## Cd₅Zn₂S₇ (space group Cm), neutral V_Zn defect (site 2 of 2), supercell size: 28 atoms
r²SCAN results
mean radial displacement of the defect's first coordination shell (positive outward): 0.043 Å
maximum atomic displacement in the host lattice: 0.186 Å

## YCu₃Se₃ (space group R3̄), Zn_Cu defect, substituted fraction x = 1/12
GGA-PBEsol results
ΔE_sub: 0.91 eV

## NaBa3BiO6 (space group R-3c), N substituting for O, 1 in 24
GGA-PBEsol results
ΔE_sub: 5.11 eV

## KHSe₃ (100) surface (space group P1̄), 6.3 Å slab
HSE results
ionization potential: 5.11 eV